DFT results

[r2SCAN+rVV10 with HSE06 band edges] BaAl2O4(0001) with an Al4CO4(110) overlayer: valence band discontinuity ΔEv (positive if higher in Al4CO4) = 0.472 eV, conduction band discontinuity ΔEc (positive if higher in Al4CO4) = 0.0463 eV
[r2SCAN+rVV10 with HSE06 band edges] Y2SiO5(11-1) with a BaSi2O5(100) overlayer: valence band discontinuity ΔEv (positive if higher in BaSi2O5) = -1.25 eV, conduction band discontinuity ΔEc (positive if higher in BaSi2O5) = -1.13 eV
[r2SCAN+rVV10 with HSE06 band edges] P31c Ge3N4(10-10) on Ia-3 La2O3(110): valence band discontinuity ΔEv (positive if higher in Ge3N4) = 0.963 eV, conduction band discontinuity ΔEc (positive if higher in Ge3N4) = -0.124 eV
[r2SCAN+rVV10 with HSE06 band edges] R-3m RbTmS2(0001) on P63mc InN(10-10) (remark: 4f levels left out): valence band discontinuity ΔEv (positive if higher in RbTmS2) = 1.01 eV, conduction band discontinuity ΔEc (positive if higher in RbTmS2) = 3.51 eV
[r2SCAN+rVV10 with HSE06 band edges] GeS2(001) with a HgF2(111) overlayer: valence band discontinuity ΔEv (positive if higher in HgF2) = -1.16 eV, conduction band discontinuity ΔEc (positive if higher in HgF2) = -2.14 eV
[r2SCAN+rVV10 with HSE06 band edges] P42/mnm SnO2(110) on I4/mmm Pr2O2Te(101) (remark: 4f levels left out): valence band discontinuity ΔEv (positive if higher in SnO2) = -4.04 eV, conduction band discontinuity ΔEc (positive if higher in SnO2) = -3.43 eV
[r2SCAN+rVV10 with HSE06 band edges] RuTe2(111) with a hexagonal MoTe2(0001) overlayer: valence band discontinuity ΔEv (positive if higher in MoTe2) = 0.525 eV, conduction band discontinuity ΔEc (positive if higher in MoTe2) = 1.03 eV
[r2SCAN+rVV10 with HSE06 band edges] ZnO(11-20) with a Bi2Al4O9(010) overlayer: valence band discontinuity ΔEv (positive if higher in Bi2Al4O9) = 0.0262 eV, conduction band discontinuity ΔEc (positive if higher in Bi2Al4O9) = 1.36 eV
[r2SCAN+rVV10 with HSE06 band edges] Im-3 IrAs3(100) on F-43m TiPtSn(100), fit 2: valence band discontinuity ΔEv (positive if higher in IrAs3) = 0.815 eV, conduction band discontinuity ΔEc (positive if higher in IrAs3) = 0.338 eV
[r2SCAN+rVV10 with HSE06 band edges] NaTmS2(10-14) with a cubic ZrO2(110) overlayer (remark: 4f levels left out): valence band discontinuity ΔEv (positive if higher in ZrO2) = -2.36 eV, conduction band discontinuity ΔEc (positive if higher in ZrO2) = -0.532 eV
[r2SCAN+rVV10 with HSE06 band edges] tetragonal HfO2(101) with a SrAu2O4(100) overlayer: valence band discontinuity ΔEv (positive if higher in SrAu2O4) = 0.431 eV, conduction band discontinuity ΔEc (positive if higher in SrAu2O4) = -2.74 eV
[r2SCAN+rVV10 with HSE06 band edges] R3c BiAlO3(11-20) on I-42d CuGaS2(110): valence band discontinuity ΔEv (positive if higher in BiAlO3) = -2.14 eV, conduction band discontinuity ΔEc (positive if higher in BiAlO3) = -0.639 eV
[r2SCAN+rVV10 with HSE06 band edges] Pnma GeSe(001) on I-42d MgSiAs2(100): valence band discontinuity ΔEv (positive if higher in GeSe) = -0.228 eV, conduction band discontinuity ΔEc (positive if higher in GeSe) = -0.653 eV
[r2SCAN+rVV10 with HSE06 band edges] CuInS2(101) with a TlInS2(0001) overlayer: valence band discontinuity ΔEv (positive if higher in TlInS2) = 0.187 eV, conduction band discontinuity ΔEc (positive if higher in TlInS2) = -0.218 eV
[r2SCAN+rVV10 with HSE06 band edges] SiO2(001) [P4_12_12] with a SrBr2(001) overlayer: valence band discontinuity ΔEv (positive if higher in SrBr2) = 1.88 eV, conduction band discontinuity ΔEc (positive if higher in SrBr2) = -0.166 eV
[r2SCAN+rVV10 with HSE06 band edges] BaSnO3(100) with a Li3PO4(101) overlayer: valence band discontinuity ΔEv (positive if higher in Li3PO4) = -0.590 eV, conduction band discontinuity ΔEc (positive if higher in Li3PO4) = 4.79 eV
[r2SCAN+rVV10 with HSE06 band edges] Lu2WO6(100) with a MgGeN2(010) overlayer: valence band discontinuity ΔEv (positive if higher in MgGeN2) = 2.12 eV, conduction band discontinuity ΔEc (positive if higher in MgGeN2) = 1.55 eV
[r2SCAN+rVV10 with HSE06 band edges] P-4m2 InGaSb2(112) [zincblende (110)] on I41/amd ZrSiO4(110): valence band discontinuity ΔEv (positive if higher in InGaSb2) = 4.80 eV, conduction band discontinuity ΔEc (positive if higher in InGaSb2) = -1.58 eV
[r2SCAN+rVV10 with HSE06 band edges] TaON(11-1) with a BaTe2(101) overlayer: valence band discontinuity ΔEv (positive if higher in BaTe2) = 1.92 eV, conduction band discontinuity ΔEc (positive if higher in BaTe2) = -0.0820 eV
[r2SCAN+rVV10 with HSE06 band edges] Cs2PtC2(10-10) with a HfO2(011) [Pbca] overlayer: valence band discontinuity ΔEv (positive if higher in HfO2) = -3.40 eV, conduction band discontinuity ΔEc (positive if higher in HfO2) = 1.10 eV
[r2SCAN+rVV10 with HSE06 band edges] PrNbO4(010) with a LaNbO4(010) overlayer (remark: 4f levels left out): valence band discontinuity ΔEv (positive if higher in LaNbO4) = 0.0610 eV, conduction band discontinuity ΔEc (positive if higher in LaNbO4) = 0.0837 eV
[r2SCAN+rVV10 with HSE06 band edges] CaMg2Sb2(0001) with a MoSe2(0001) overlayer, coincidence cell 2: valence band discontinuity ΔEv (positive if higher in MoSe2) = -1.10 eV, conduction band discontinuity ΔEc (positive if higher in MoSe2) = -0.877 eV
[r2SCAN+rVV10 with HSE06 band edges] CuScO2(11-20) with an Ag2ZnSnS4(001) overlayer: valence band discontinuity ΔEv (positive if higher in Ag2ZnSnS4) = -0.295 eV, conduction band discontinuity ΔEc (positive if higher in Ag2ZnSnS4) = -2.62 eV
[r2SCAN+rVV10 with HSE06 band edges] InAs(110) with a cubic ZrO2(110) overlayer: valence band discontinuity ΔEv (positive if higher in ZrO2) = -2.87 eV, conduction band discontinuity ΔEc (positive if higher in ZrO2) = 1.83 eV